DFT results

Within DD-RSH-CAM, the Cr interstitial ($\mathrm{Cr_{i}}$) in zinc-blende GeSi (remark: a lower state may be missing; this method missed its lab check) is found to have a highest stable charge of 1 e and a lowest stable charge of 0.00 e.
Ni on a lattice site ($\mathrm{Ni_{Si}}$) in silicon (Si) (charge -2, spin 1, about C3v symmetry, nucleus: Si with 4 Si at 2.36 Å, 5.9 Å from the atom with the most spin, mean of 6 alike) was studied in PBEsol on HSE06 geometries, where its net spin on the atom (in its Voronoi cell) equals 0.028 electrons.
CH$_{4}$ on amorphous InGaZnO$_{4}$ with 6.9 OH/nm² (adsorbed as the whole molecule, 0.86 per square nanometre) was studied in rev-vdW-DF2//r2SCAN+rVV10 (remark: not checked against measurements; one small patch, and a learned potential made the glass; the surface is metastable, as it has a lower form), where its adsorption energy (negative if bound) equals -0.23 eV.
A Zn atom (neighbours O at 1.94, 1.98 and 2.01 Å; H at 1.70 Å; nearest metal Ga at 2.81 Å; 1.7 Å from the defect) at an O vacancy holding two H (charge 0; as two H on metals; the missing O was bonded to 2 Ga and 1 Zn; nearest metals Ga at 1.8 Å, Zn at 1.9 Å, Ga at 2.2 Å, Zn at 3.2 Å and Ga at 3.2 Å) in amorphous Ga-Zn mixed oxide with a molar Ga-to-Zn ratio of 1:1 was studied in HSE06 ΔSCF on r2SCAN geometries (remark: not checked against measurements; a learned potential made the glass), where its core-level Zn 2p binding-energy shift (relative to its element's mean in the defect-free film) equals 0.07 eV.
Within PBEsol, the Ni impurity on the (111) surface of rhodium (Rh) [Fm$\bar{3}$m] (surface: vicinal (332) (unreconstructed), step: B (close-packed, triangular microfacet), terrace width: 12.3 Å, line density: 1 Ni/8.0 Å of step, site: substitutional Ni_Rh (top layer, mid-terrace)) (remark: converged only to about 0.04 eV) is found to have a change in the work function from the clean surface's of 0.09 eV.
HF-assisted hydrolysis of the Si–H bond of the silicon cluster model Si(SiH$_{3}$)$_{3}$-H in aqueous solution (3 additional explicit water molecules, 1 M etchant, direct pathway without an adduct, not the lowest path found) was studied in LC-ωPBE-D3(BJ)/SMD//B3LYP-D4 (remark: this method missed its lab check), where its Gibbs energy barrier at 25 °C (largest rise from the reactants or any minimum reached first) equals 147.0 kJ/mol.
Within r2SCAN+rVV10, PCl3 adsorbed on methylated amorphous SiO$_{2}$ with 2.8 Si-CH$_{3}$/nm² and 1.4 OH/nm² (model of SiOCH) (cell footprint 1.45 nm²) (remark: not checked against measurements; one patch of a glass that a learned potential made; the slab may have a lower form) is found to have a molecular adsorption energy (negative if bound) of -0.51 eV.
Within HSE06-D3(BJ)//r2SCAN+rVV10, the ligand transfer F* + AlCl(CH3)2 → Cl* + AlF(CH3)2, which hands Cl to the added Hf atom (originally bonded to 6 F) on HfF$_{4}$ (100) with one HfF$_{4}$ unit added (simulation cell with a 1.52 nm² cross-section parallel to the surface) (remark: not checked against measurements) is found to have an adsorption energy before reaction (negative if bound) of -1.66 eV, a reaction energy (from the separated reactants to the separated products) of 0.03 eV, a reaction energy (from the separated reactants to the adsorbed products, before desorption) of -1.91 eV and a desorption energy of the gaseous product of 1.94 eV.